## Sc4SnN3 (P63/mmc)
HSE results
calculated band gap: 0.00 eV

## K2 Np1 O6 Ta1 (#225)
r²SCAN results
V/N: 14.2 Å³/atom

## Cr1 Fe1 Nb1 V1 (#216)
r²SCAN results
μ_0M_s: 0.23 T
spin polarization at the Fermi level: 21 %

## C4H6O3S2 (#14)
r²SCAN+rVV10 results
2p-projected electron count per C site in the occupied bands: 2.4
occupied C 2p band center relative to the valence band maximum: -5.74 eV
1s-projected electron count per H site in the occupied bands: 0.6
occupied H 1s band center relative to the valence band maximum: -5.84 eV
2p-projected electron count per O site in the occupied bands: 4.4
occupied O 2p band center relative to the valence band maximum: -4.79 eV

## Al1 Ge1 Zr1 (#63)
r²SCAN results
average Bader volume of Zr: 15.4 Å^3
average Bader volume of Al: 18.1 Å^3
average Bader volume of Ge: 21.4 Å^3

## Cr1 Ir6 Ti1 (#187)
r²SCAN results
shear modulus μ: 180 GPa
E: 452 GPa
negative ratio of transverse to axial strain: 0.26
mass per unit volume: 18.6 g/cm^3
modulus of hydrostatic compression: 308 GPa
universal anisotropy: 0.14

## Ag3 O12 Ti4 Y1 (#204)
r²SCAN results
average Bader volume of Ag: 14.8 Å^3
average Bader volume of Y: 12.2 Å^3
average Bader volume of Ti: 6.8 Å^3
average Bader volume of O: 11.3 Å^3

## La1 N1 O2 Sc2 (#164)
r²SCAN results
bulk modulus B0: 170 GPa

## Ga2Te2Se (Imm2)
r²SCAN+rVV10 results
splitting of the top two valence bands: 0.25 eV

## Ga3 Mg2 Zn1 (#8)
r²SCAN results
single-crystal elastic constant C11: 97.9 GPa
single-crystal elastic constant C12: 41.7 GPa
single-crystal elastic constant C13: 37.5 GPa
single-crystal elastic constant C22: 115 GPa
single-crystal elastic constant C23: 30.4 GPa
single-crystal elastic constant C33: 137 GPa

## Au1 Ca2 Pd1 (#123)
r²SCAN results
unscreened plasma energy of the conduction electrons: 5.53 eV
smallest principal value of unscreened ħω_p: 5.37 eV
energy of the lowest-lying plasmon: 10.58 eV
Q_LSP (−ε′/ε″) at 633 nm: 1.1
solar absorptance αs (opaque): 31 %
visible light transmittance of a 10 nm film: 47 %

## Hf2 Ti3 Zn3 (#47)
r²SCAN results
total magnetic moment per atom: 0.00 μB/atom

## Al2 Ga1 Ni5 (#139)
r²SCAN results
3d-projected electron count per Ni site in the occupied bands: 8.9
Ni 3d-band center vs. EF (occupied states): -2.08 eV
4s-projected electron count per Ga site in the occupied bands: 1.2
Ga 4s-band center vs. EF (occupied states): -7.78 eV
4p-projected electron count per Ga site in the occupied bands: 2.6
Ga 4p-band center vs. EF (occupied states): -4.31 eV

## GdScO3 (P63/mmc)
r²SCAN results
largest on-site spin moment (sphere-integrated): 6.86 μB
energy difference E_non-AM − EAM between the most stable non-altermagnetic and altermagnetic orders: -4.1 meV per magnetic atom

## Ca1 F8 K2 Np1 (#119)
r²SCAN+U results
mean Bader effective charge QB of K: 0.89 e
mean Bader effective charge QB of Ca: 1.72 e
mean Bader effective charge QB of Np: 2.83 e
mean Bader effective charge QB of F: -0.79 e

## NiPd14Zn (Amm2)
r²SCAN results
free-carrier plasma frequency: 4.46 eV
rms Fermi velocity ⟨v_F²⟩^(1/2): 3.28 ×10⁵ m/s
ρ0λ product: 10.3 ×10⁻¹⁶ Ω m²
minimum unscreened plasma frequency: 3.57 eV
largest principal value of ωp: 5.09 eV
ρλ product along the best axis: 8.06 ×10⁻¹⁶ Ω m²